Relaxed structures from a DFT study of these cases:
- a Ge dangling bond (backed by three Ge) with added F near the interface of nitrided GeO2 on Ge(001)
- a Ge dangling bond (backed by three Ge) near the interface of nitrided GeO2 on Ge(001)

They can include metastable forms and reference structures, such as a clean host or a free molecule. Learned potentials proposed many of the starting structures, and made any amorphous part.

A periodic cell (FGe125H3N8O56), relaxed in r2SCAN:
193
Lattice="11.3532 0 0 0 11.3532 0 0.4159 -0.037 28.0251" pbc="T T T"
O 5.518 0.059 0.162
O 5.666 5.451 0.174
O 0.151 6.184 0.185
Ge 6.955 6.541 0.777
Ge 4.535 10.046 0.761
Ge 1.252 0.973 0.861
Ge 9.573 3.561 1.029
Ge 4.478 4.376 0.974
Ge 1.533 7.033 0.995
Ge 10.691 10.648 1.021
Ge 7.721 1.923 1.175
Ge 5.895 8.446 2.054
Ge 0.178 2.739 2.21
Ge 8.631 5.514 2.23
Ge 0.181 8.635 2.208
Ge 2.982 11.263 2.242
Ge 8.777 0.062 2.334
Ge 5.823 2.834 2.354
Ge 2.966 5.646 2.375
Ge 10.072 7.084 3.534
Ge 4.441 7.146 3.642
Ge 7.312 9.853 3.557
Ge 4.397 1.35 3.657
Ge 1.55 4.169 3.676
Ge 10.156 1.433 3.813
Ge 7.218 4.259 3.797
Ge 1.6 9.909 3.752
Ge 0.132 5.656 5.019
Ge 8.69 8.467 5.042
Ge 5.868 11.274 5.015
Ge 2.983 2.771 5.097
Ge 5.818 5.727 5.127
Ge 3.03 8.493 5.124
Ge 8.678 2.839 5.163
Ge 0.198 11.337 5.171
Ge 7.26 1.352 6.489
Ge 4.4 4.238 6.489
Ge 10.098 4.279 6.528
Ge 1.584 7.032 6.478
Ge 7.264 7.116 6.527
Ge 4.455 9.918 6.514
Ge 10.104 9.886 6.505
Ge 1.594 1.397 6.578
Ge 5.834 2.801 7.881
Ge 2.992 5.636 7.936
Ge 8.683 5.692 7.928
Ge 0.181 8.464 7.9
Ge 3.031 11.321 7.939
Ge 8.686 11.316 7.925
Ge 0.159 2.842 7.951
Ge 5.846 8.509 7.961
Ge 4.43 1.399 9.334
Ge 7.246 4.248 9.291
Ge 10.114 7.088 9.346
Ge 1.612 9.868 9.332
Ge 10.086 1.408 9.368
Ge 1.584 4.233 9.377
Ge 4.415 7.066 9.372
Ge 7.277 9.924 9.363
Ge 5.849 -0.003 10.747
Ge 8.638 2.877 10.748
Ge 0.186 11.289 10.725
Ge 3.013 2.792 10.762
Ge 5.854 5.632 10.763
Ge 0.175 5.681 10.764
Ge 3.007 8.482 10.821
Ge 8.695 8.496 10.76
Ge 1.615 1.324 12.152
Ge 7.193 1.473 12.155
Ge 4.432 4.202 12.18
Ge 10.063 4.317 12.163
Ge 1.57 7.051 12.248
Ge 7.287 7.07 12.174
Ge 4.482 9.924 12.201
Ge 10.126 9.89 12.174
Ge 8.671 0.054 13.434
Ge 11.47 2.781 13.413
Ge 3.031 5.586 13.6
Ge 5.903 8.48 13.612
Ge 3.08 11.326 13.641
Ge 5.769 2.801 13.7
Ge 8.696 5.753 13.684
Ge 11.474 8.452 13.682
Ge 10.044 1.449 14.863
Ge 1.514 4.088 14.855
Ge 7.35 10.026 14.909
Ge 7.281 4.238 14.997
Ge 4.461 7.038 14.995
Ge 1.641 9.881 14.988
Ge 4.379 1.368 15.246
Ge 9.991 7.202 15.296
Ge 11.563 0.082 16.155
Ge 0.336 5.684 16.245
Ge 8.724 2.859 16.345
Ge 2.758 8.127 16.345
Ge 6.021 5.786 16.405
Ge 2.518 2.547 16.51
Ge 9.049 9.267 16.511
Ge 5.972 11.273 16.499
O 1.695 6.747 16.564
O 7.219 7.031 16.898
N 1.216 1.328 17.191
H 9.659 3.7 17.206
N 10.455 10.312 17.186
O 4.938 10.177 17.455
Ge 7.236 1.589 17.782
O 11.532 4.761 17.786
N 2.96 3.63 17.996
O 5.402 5.252 17.979
O 5.695 2.461 18.055
O 3.171 8.224 18.055
N 8.063 9.397 18.107
Ge 7.312 7.781 18.5
Ge 4.694 3.778 18.601
Ge 4.537 9.033 18.724
Ge 1.535 0.654 18.846
Ge 11.099 9.622 18.786
O 1.375 10.255 18.809
Ge 1.556 4.461 18.853
O 11.212 7.88 18.866
O 5.728 7.856 19.189
O 3.193 0.973 19.281
N 8.198 1.133 19.33
O 8.383 6.849 19.475
Ge 8.421 10.622 19.491
O 1.885 6.002 19.604
O 8.529 4.026 19.809
O 0.396 0.959 20.131
O 10.023 10.18 20.065
O 1.002 3.578 20.246
Ge 0.48 6.882 20.176
O 4.125 9.722 20.262
O 4.803 3.799 20.351
Ge 3.9 0.035 20.587
Ge 8.447 2.455 20.641
Ge 8.855 5.591 20.556
O 7.181 10.113 20.594
O 5.394 0.885 20.835
O 10.569 5.834 20.814
Ge 11.628 2.331 21.192
Ge 5.385 2.538 21.426
O 1.106 7.879 21.454
O 9.925 2.415 21.606
O 7.096 2.696 21.781
O 2.875 0.112 21.984
O 7.98 5.69 22.076
Ge 7.265 9.998 22.334
O 8.194 8.51 22.519
O 1.215 2.257 22.683
O 4.203 2.586 22.743
H 5.882 10.025 22.933
Ge 2.791 1.544 22.99
Ge 7.434 7.043 23.04
O 5.702 7.339 22.951
O 8.282 11.307 22.953
Ge 1.489 7.44 23.096
O 1.641 5.661 23.26
O 3.048 8.129 23.516
O 11.53 8.21 23.963
Ge 4.474 7.353 24.188
O 2.99 0.894 24.596
O 4.192 5.664 24.584
Ge 8.593 0.015 24.683
Ge 2.524 5.152 24.72
O 7.732 6.85 24.731
O 9.384 9.841 25.044
O 9.405 1.519 25.075
O 0.508 10.928 25.054
O 2.612 3.478 25.224
H 7.177 4.061 25.219
Ge 11.059 9.368 25.2
O 6.971 11.304 25.416
N 8.13 4.175 25.543
O 4.911 8.229 25.649
O 10.357 5.863 25.666
Ge 2.029 0.016 25.773
O 1.807 6.288 25.834
Ge 8.613 5.875 25.859
O 5.046 1.926 26.147
O 2.595 9.776 26.193
Ge 8.911 2.723 26.277
Ge 3.432 2.553 26.528
Ge 11.617 6.657 26.552
O 11.328 8.393 26.65
Ge 6.366 0.924 26.748
Ge 3.891 8.857 26.944
N 2.238 1.247 27.116
O 10.232 3.369 27.262
O 8.342 6.774 27.35
N 7.758 1.866 27.394
F 10.398 10.688 27.427
O 3.7 3.703 27.83
O 3.157 7.53 27.841

A periodic cell (FGe125H3N8O56, charge -2), relaxed in r2SCAN:
193
Lattice="11.3532 0 0 0 11.3532 0 0.4159 -0.037 28.0251" pbc="T T T"
O 0.004 6.466 0.113
O 5.463 0.143 0.171
O 5.694 5.454 0.212
Ge 10.572 10.87 0.592
Ge 4.533 10.081 0.749
Ge 6.99 6.554 0.783
Ge 1.263 0.972 0.852
Ge 9.554 3.587 1.038
Ge 4.442 4.44 0.989
Ge 1.361 7.219 1.008
Ge 7.671 1.969 1.177
Ge 5.892 8.454 2.039
Ge 8.747 0.029 2.193
Ge 0.186 2.738 2.183
Ge 8.666 5.542 2.264
Ge 2.857 5.725 2.296
Ge 11.374 8.812 2.265
Ge 2.96 11.236 2.26
Ge 5.786 2.884 2.374
Ge 7.345 9.837 3.527
Ge 4.403 1.332 3.649
Ge 4.421 7.124 3.606
Ge 10.146 7.085 3.571
Ge 10.161 1.356 3.722
Ge 1.563 4.17 3.653
Ge 7.235 4.266 3.799
Ge 1.612 9.846 3.784
Ge 0.147 5.615 5.039
Ge 8.709 8.443 5.036
Ge 5.894 11.255 4.996
Ge 2.99 2.758 5.078
Ge 8.707 2.79 5.109
Ge 5.817 5.723 5.113
Ge 3.075 8.48 5.139
Ge 0.22 11.321 5.149
Ge 7.276 1.342 6.47
Ge 4.402 4.23 6.477
Ge 10.108 4.231 6.519
Ge 1.601 7.018 6.472
Ge 7.261 7.115 6.521
Ge 4.489 9.903 6.521
Ge 10.111 9.885 6.491
Ge 1.589 1.396 6.566
Ge 5.844 2.793 7.863
Ge 3 5.627 7.937
Ge 8.686 5.667 7.901
Ge 0.189 8.455 7.885
Ge 3.037 11.311 7.918
Ge 8.696 11.31 7.92
Ge 0.164 2.824 7.963
Ge 5.866 8.502 7.979
Ge 4.437 1.388 9.318
Ge 7.253 4.236 9.283
Ge 10.119 7.07 9.325
Ge 1.62 9.859 9.322
Ge 10.094 1.392 9.376
Ge 1.592 4.223 9.379
Ge 4.423 7.055 9.375
Ge 7.296 9.918 9.371
Ge 5.854 -0.009 10.744
Ge 8.643 2.866 10.747
Ge 0.195 11.273 10.727
Ge 3.024 2.78 10.758
Ge 5.864 5.62 10.762
Ge 0.177 5.674 10.76
Ge 3.012 8.474 10.819
Ge 8.712 8.481 10.757
Ge 1.622 1.315 12.149
Ge 7.194 1.466 12.16
Ge 4.441 4.191 12.18
Ge 10.066 4.31 12.162
Ge 1.57 7.047 12.246
Ge 7.295 7.062 12.173
Ge 4.486 9.919 12.199
Ge 10.137 9.876 12.178
Ge 8.673 0.039 13.434
Ge 11.475 2.772 13.411
Ge 3.032 5.577 13.591
Ge 5.91 8.475 13.61
Ge 3.084 11.32 13.645
Ge 5.774 2.798 13.712
Ge 8.703 5.748 13.688
Ge 11.48 8.447 13.693
Ge 10.047 1.437 14.859
Ge 1.514 4.087 14.854
Ge 7.347 10.023 14.919
Ge 7.288 4.238 15.011
Ge 4.46 7.032 14.985
Ge 1.647 9.879 15
Ge 4.372 1.367 15.255
Ge 9.987 7.207 15.303
Ge 11.56 0.075 16.165
Ge 0.338 5.694 16.235
Ge 8.728 2.844 16.348
Ge 6.017 5.794 16.406
Ge 2.77 8.124 16.351
Ge 2.509 2.55 16.518
Ge 9.037 9.269 16.535
Ge 5.963 11.27 16.505
O 1.702 6.748 16.569
O 7.183 7.069 16.902
N 1.199 1.334 17.2
H 9.67 3.674 17.213
N 10.455 10.302 17.198
O 4.942 10.156 17.456
Ge 7.234 1.582 17.787
O 11.533 4.768 17.768
O 5.703 2.488 18.026
N 2.958 3.646 17.995
O 5.39 5.272 17.981
O 3.191 8.199 18.062
N 8.056 9.402 18.14
Ge 7.306 7.783 18.52
Ge 4.694 3.788 18.599
Ge 4.537 9.033 18.744
Ge 1.546 4.476 18.849
Ge 11.103 9.608 18.799
O 1.378 10.251 18.79
Ge 1.527 0.652 18.852
O 11.216 7.869 18.889
O 5.736 7.874 19.238
O 3.192 0.969 19.256
N 8.198 1.131 19.331
O 8.387 6.811 19.439
Ge 8.422 10.622 19.53
O 1.869 5.996 19.635
O 8.52 4.02 19.806
O 10.034 10.181 20.073
O 0.406 0.927 20.156
O 0.957 3.536 20.18
Ge 0.475 6.889 20.231
O 4.819 3.809 20.344
O 4.111 9.74 20.265
Ge 3.892 0.056 20.588
Ge 8.439 2.454 20.643
Ge 8.843 5.584 20.568
O 7.217 10.155 20.68
O 5.389 0.907 20.801
O 10.557 5.818 20.819
Ge 11.618 2.321 21.19
Ge 5.382 2.546 21.432
O 1.081 7.909 21.479
O 9.917 2.405 21.598
O 7.094 2.683 21.787
O 2.858 0.155 21.968
O 7.94 5.665 22.064
Ge 7.36 9.97 22.422
O 8.229 8.44 22.494
O 1.214 2.307 22.666
O 4.199 2.599 22.733
Ge 2.775 1.573 23.002
O 5.699 7.339 22.96
H 5.975 10.006 23.022
Ge 7.422 7.014 23.066
O 8.409 11.221 23.065
Ge 1.447 7.559 23.171
O 1.569 5.762 23.311
O 3.08 8.162 23.469
O 11.586 8.485 23.977
Ge 4.453 7.353 24.191
O 2.951 0.925 24.591
O 4.141 5.668 24.557
Ge 8.668 -0.02 24.816
Ge 2.451 5.222 24.769
O 7.704 6.84 24.75
O 9.348 1.581 25.051
O 2.583 3.52 25.221
H 7.154 4.089 25.235
O 0.458 10.952 25.163
O 9.4 9.83 25.315
N 8.128 4.187 25.493
O 6.998 11.313 25.472
O 10.372 5.88 25.626
Ge 11.105 9.326 25.592
O 4.897 8.182 25.68
Ge 1.994 0.046 25.79
Ge 8.647 5.865 25.851
O 1.789 6.346 25.906
O 5.036 1.949 26.061
O 2.643 9.802 26.104
Ge 8.895 2.754 26.294
Ge 11.534 6.969 26.425
Ge 3.439 2.588 26.501
Ge 6.343 0.98 26.742
Ge 3.879 8.889 26.942
N 2.306 1.262 27.131
O 10.145 3.539 27.274
O 8.351 6.775 27.343
N 7.669 1.994 27.407
F 10.289 0.74 27.48
O 11.2 9.538 27.456
O 3.742 3.733 27.798
O 3.114 7.664 27.945

A periodic cell (FGe125H3N8O56, charge -1, net moment 1 μB), relaxed in r2SCAN:
193
Lattice="11.3532 0 0 0 11.3532 0 0.4159 -0.037 28.0251" pbc="T T T"
O 0.003 6.44 0.088
O 5.456 0.156 0.168
O 5.688 5.462 0.194
Ge 10.624 10.914 0.553
Ge 4.542 10.077 0.726
Ge 1.308 1.004 0.84
Ge 6.992 6.553 0.762
Ge 1.387 7.149 0.948
Ge 9.567 3.58 1.023
Ge 4.468 4.41 0.961
Ge 7.715 1.928 1.161
Ge 5.898 8.454 2.021
Ge 0.194 2.745 2.177
Ge 8.646 5.518 2.249
Ge 2.974 11.236 2.243
Ge 8.798 11.33 2.236
Ge 2.89 5.698 2.309
Ge 0.101 8.671 2.345
Ge 5.806 2.842 2.365
Ge 7.328 9.826 3.537
Ge 10.087 7.045 3.602
Ge 4.423 7.14 3.596
Ge 4.392 1.333 3.651
Ge 10.166 1.375 3.731
Ge 1.551 4.177 3.654
Ge 7.219 4.254 3.794
Ge 1.611 9.898 3.793
Ge 5.884 11.262 5.004
Ge 2.982 2.767 5.085
Ge 8.693 2.796 5.115
Ge 0.141 5.611 5.061
Ge 5.803 5.723 5.111
Ge 8.682 8.443 5.061
Ge 3.06 8.476 5.137
Ge 0.203 11.341 5.172
Ge 7.271 1.343 6.476
Ge 4.395 4.233 6.482
Ge 10.094 4.227 6.532
Ge 1.593 7.021 6.482
Ge 7.244 7.103 6.534
Ge 4.476 9.906 6.521
Ge 10.104 9.882 6.5
Ge 1.59 1.403 6.58
Ge 5.839 2.794 7.87
Ge 2.995 5.627 7.946
Ge 8.676 5.666 7.916
Ge 0.183 8.458 7.897
Ge 3.033 11.314 7.93
Ge 8.688 11.309 7.928
Ge 0.158 2.824 7.974
Ge 5.851 8.5 7.983
Ge 4.433 1.392 9.326
Ge 7.243 4.237 9.294
Ge 10.111 7.072 9.333
Ge 1.614 9.863 9.33
Ge 10.084 1.392 9.383
Ge 1.583 4.227 9.387
Ge 4.413 7.058 9.384
Ge 7.284 9.918 9.374
Ge 0.188 11.276 10.734
Ge 5.848 -0.006 10.751
Ge 3.018 2.784 10.765
Ge 8.635 2.868 10.756
Ge 5.855 5.623 10.771
Ge 0.17 5.678 10.768
Ge 3.003 8.478 10.828
Ge 8.703 8.484 10.762
Ge 1.616 1.317 12.155
Ge 7.188 1.468 12.167
Ge 4.433 4.194 12.188
Ge 10.06 4.312 12.168
Ge 7.29 7.064 12.179
Ge 4.481 9.922 12.205
Ge 10.129 9.877 12.183
Ge 1.563 7.049 12.254
Ge 8.668 0.042 13.44
Ge 11.469 2.775 13.415
Ge 3.025 5.58 13.6
Ge 5.904 8.477 13.615
Ge 3.08 11.323 13.65
Ge 5.768 2.8 13.717
Ge 8.697 5.75 13.693
Ge 11.474 8.45 13.699
Ge 10.043 1.44 14.862
Ge 1.505 4.09 14.859
Ge 7.342 10.025 14.922
Ge 7.284 4.24 15.013
Ge 4.456 7.036 14.99
Ge 1.642 9.882 15.003
Ge 4.368 1.37 15.26
Ge 9.981 7.21 15.31
Ge 11.557 0.08 16.167
Ge 0.331 5.695 16.245
Ge 8.725 2.846 16.351
Ge 6.016 5.797 16.407
Ge 2.765 8.127 16.354
Ge 2.506 2.554 16.521
Ge 9.033 9.275 16.538
Ge 5.957 11.27 16.51
O 1.702 6.745 16.557
O 7.184 7.071 16.9
N 1.198 1.339 17.201
H 9.668 3.679 17.212
N 10.452 10.307 17.198
O 4.933 10.153 17.45
Ge 7.23 1.583 17.788
O 11.532 4.772 17.779
O 5.699 2.49 18.02
N 2.959 3.652 17.993
O 5.393 5.276 17.982
O 3.183 8.2 18.064
N 8.051 9.406 18.139
Ge 7.302 7.786 18.518
Ge 4.694 3.792 18.597
Ge 4.531 9.032 18.743
Ge 11.102 9.613 18.799
O 1.376 10.256 18.79
Ge 1.524 0.657 18.853
Ge 1.551 4.481 18.855
O 11.213 7.872 18.88
O 5.732 7.875 19.235
O 3.188 0.975 19.26
N 8.194 1.132 19.331
O 8.384 6.822 19.445
Ge 8.423 10.624 19.53
O 1.871 6.005 19.637
O 8.514 4.02 19.796
O 10.033 10.182 20.074
O 0.397 0.936 20.151
O 0.985 3.541 20.196
Ge 0.47 6.893 20.222
O 4.823 3.813 20.342
O 4.109 9.74 20.266
Ge 3.892 0.056 20.586
Ge 8.438 2.457 20.64
Ge 8.844 5.582 20.556
O 7.222 10.157 20.687
O 5.388 0.907 20.801
O 10.558 5.815 20.809
Ge 11.616 2.328 21.188
Ge 5.384 2.548 21.427
O 1.058 7.923 21.474
O 9.916 2.419 21.596
O 7.095 2.682 21.788
O 2.86 0.152 21.971
O 7.947 5.657 22.059
Ge 7.372 9.965 22.424
O 8.244 8.436 22.501
O 1.206 2.301 22.67
O 4.199 2.605 22.73
O 5.701 7.343 22.93
Ge 2.775 1.579 22.987
Ge 7.422 7.01 23.045
H 5.993 10.008 23.035
O 8.435 11.202 23.077
Ge 1.449 7.573 23.154
O 1.563 5.777 23.304
O 3.082 8.173 23.456
O 11.605 8.498 23.995
Ge 4.459 7.358 24.161
O 4.144 5.677 24.542
O 2.955 0.943 24.588
Ge 2.455 5.232 24.749
O 7.677 6.829 24.738
Ge 8.679 11.317 24.824
O 9.361 1.566 25.061
O 2.584 3.533 25.209
H 7.172 4.075 25.163
O 0.451 10.96 25.212
O 9.413 9.826 25.366
N 8.126 4.181 25.485
O 7.008 11.301 25.482
O 10.364 5.878 25.596
Ge 11.119 9.318 25.606
O 4.907 8.181 25.657
Ge 2.01 0.053 25.779
Ge 8.637 5.864 25.826
O 1.79 6.345 25.903
O 5.058 1.966 26.047
O 2.649 9.804 26.092
Ge 8.896 2.755 26.279
Ge 11.527 6.955 26.396
Ge 3.453 2.597 26.468
Ge 6.349 0.982 26.734
Ge 3.895 8.893 26.91
N 2.331 1.271 27.118
O 10.148 3.54 27.262
O 8.364 6.763 27.331
N 7.681 1.989 27.408
F 10.288 0.744 27.488
O 11.234 9.52 27.505
O 3.75 3.736 27.779
O 3.126 7.679 27.937

A periodic cell (FGe125H3N8O56, charge -1, net moment 1 μB), relaxed in r2SCAN:
193
Lattice="11.3532 0 0 0 11.3532 0 0.4159 -0.037 28.0251" pbc="T T T"
O 5.5 0.066 0.153
O 5.662 5.45 0.16
O 0.153 6.181 0.181
Ge 1.245 0.985 0.848
Ge 6.945 6.541 0.782
Ge 4.525 10.053 0.776
Ge 9.568 3.569 1.034
Ge 4.474 4.384 0.975
Ge 1.526 7.041 1.006
Ge 10.68 10.657 1.005
Ge 7.717 1.929 1.182
Ge 5.892 8.451 2.057
Ge 0.179 2.75 2.208
Ge 8.623 5.521 2.234
Ge 0.158 8.64 2.203
Ge 2.969 11.279 2.242
Ge 8.769 0.061 2.329
Ge 5.813 2.837 2.355
Ge 2.962 5.651 2.38
Ge 10.065 7.088 3.542
Ge 4.436 7.155 3.648
Ge 7.304 9.859 3.565
Ge 4.387 1.355 3.664
Ge 1.544 4.177 3.685
Ge 1.587 9.913 3.749
Ge 10.15 1.438 3.808
Ge 7.208 4.263 3.8
Ge 0.126 5.664 5.022
Ge 8.685 8.475 5.042
Ge 5.862 11.281 5.017
Ge 2.978 2.78 5.099
Ge 5.812 5.733 5.133
Ge 3.019 8.501 5.126
Ge 8.671 2.842 5.164
Ge 0.191 11.343 5.172
Ge 7.252 1.357 6.496
Ge 4.393 4.244 6.497
Ge 10.094 4.284 6.532
Ge 1.576 7.037 6.485
Ge 7.261 7.125 6.532
Ge 4.448 9.926 6.518
Ge 10.096 9.892 6.509
Ge 1.589 1.405 6.58
Ge 5.834 2.812 7.883
Ge 2.99 5.648 7.94
Ge 8.678 5.697 7.93
Ge 0.18 8.476 7.901
Ge 3.023 11.326 7.941
Ge 8.687 11.33 7.926
Ge 0.148 2.843 7.95
Ge 5.838 8.516 7.963
Ge 4.426 1.407 9.335
Ge 7.242 4.258 9.298
Ge 10.112 7.098 9.348
Ge 1.608 9.877 9.34
Ge 10.082 1.415 9.378
Ge 1.577 4.239 9.377
Ge 4.41 7.075 9.38
Ge 7.273 9.935 9.363
Ge 0.183 11.296 10.731
Ge 5.846 0.007 10.751
Ge 3.007 2.8 10.765
Ge 8.638 2.892 10.752
Ge 5.853 5.644 10.767
Ge 0.173 5.692 10.768
Ge 3.007 8.495 10.827
Ge 8.691 8.508 10.763
Ge 1.611 1.33 12.161
Ge 7.192 1.488 12.159
Ge 4.431 4.214 12.183
Ge 10.058 4.329 12.171
Ge 7.285 7.079 12.181
Ge 4.479 9.934 12.21
Ge 10.125 9.901 12.184
Ge 1.569 7.065 12.254
Ge 8.665 0.065 13.44
Ge 11.471 2.795 13.416
Ge 3.082 -0.013 13.649
Ge 3.029 5.596 13.602
Ge 5.906 8.494 13.614
Ge 5.766 2.812 13.701
Ge 8.703 5.772 13.688
Ge 11.467 8.459 13.69
Ge 10.043 1.463 14.864
Ge 1.515 4.101 14.863
Ge 7.353 10.034 14.92
Ge 7.281 4.254 14.992
Ge 4.46 7.052 14.996
Ge 1.635 9.893 14.991
Ge 4.38 1.382 15.255
Ge 9.99 7.216 15.316
Ge 11.563 0.101 16.16
Ge 8.725 2.88 16.344
Ge 0.337 5.695 16.255
Ge 2.755 8.136 16.346
Ge 6.023 5.8 16.404
Ge 2.523 2.563 16.514
Ge 9.061 9.289 16.522
Ge 5.977 11.291 16.499
O 1.702 6.751 16.589
O 7.222 7.044 16.907
N 1.218 1.345 17.198
H 9.657 3.722 17.207
N 10.456 10.348 17.212
O 4.947 10.223 17.493
Ge 7.242 1.606 17.782
O 11.536 4.774 17.802
N 2.963 3.646 18.006
O 5.411 5.263 17.983
O 5.701 2.468 18.088
O 3.175 8.248 18.057
N 8.069 9.415 18.119
Ge 7.314 7.801 18.503
Ge 4.698 3.793 18.605
Ge 4.54 9.052 18.73
Ge 11.1 9.648 18.803
O 1.379 10.275 18.842
Ge 1.535 0.675 18.851
Ge 1.563 4.48 18.862
O 11.211 7.904 18.875
O 5.73 7.873 19.195
O 3.192 0.995 19.289
N 8.201 1.15 19.336
O 8.38 6.873 19.491
Ge 8.422 10.64 19.499
O 1.889 6.024 19.612
O 8.527 4.045 19.811
O 0.384 0.994 20.124
O 10.021 10.196 20.085
Ge 0.482 6.901 20.179
O 1.026 3.605 20.271
O 4.123 9.733 20.273
O 4.802 3.82 20.358
Ge 3.897 0.048 20.588
Ge 8.446 2.472 20.643
Ge 8.857 5.608 20.56
O 7.178 10.131 20.601
O 5.391 0.897 20.847
O 10.571 5.851 20.816
Ge 11.627 2.357 21.196
Ge 5.382 2.554 21.427
O 1.103 7.898 21.459
O 9.924 2.446 21.61
O 7.093 2.713 21.782
O 2.861 0.131 21.976
O 7.986 5.703 22.084
Ge 7.265 10.011 22.338
O 8.193 8.522 22.522
O 1.207 2.268 22.692
O 4.197 2.603 22.741
H 5.883 10.036 22.942
Ge 2.786 1.558 22.989
Ge 7.436 7.055 23.047
O 5.703 7.349 22.956
O 8.281 11.321 22.956
Ge 1.49 7.453 23.099
O 1.644 5.673 23.249
O 3.052 8.139 23.513
O 11.533 8.226 23.966
Ge 4.474 7.363 24.194
O 2.999 0.891 24.584
O 4.191 5.672 24.578
Ge 8.594 0.025 24.687
Ge 2.522 5.159 24.712
O 7.733 6.86 24.735
O 9.387 9.848 25.033
O 9.403 1.531 25.077
O 0.512 10.94 25.057
O 2.615 3.483 25.208
H 7.164 4.072 25.247
Ge 11.062 9.38 25.207
O 6.972 11.309 25.418
N 8.126 4.183 25.542
O 10.355 5.875 25.664
O 4.909 8.234 25.656
Ge 2.038 0.025 25.77
O 1.8 6.295 25.819
Ge 8.611 5.881 25.867
O 5.053 1.941 26.132
O 2.601 9.782 26.18
Ge 8.906 2.732 26.284
Ge 3.439 2.566 26.521
Ge 11.616 6.662 26.555
Ge 6.363 0.932 26.748
O 11.329 8.399 26.651
Ge 3.887 8.865 26.954
N 2.248 1.261 27.103
O 10.228 3.378 27.261
N 7.753 1.873 27.395
O 8.338 6.78 27.354
F 10.378 10.696 27.408
O 3.703 3.724 27.812
O 3.135 7.536 27.829
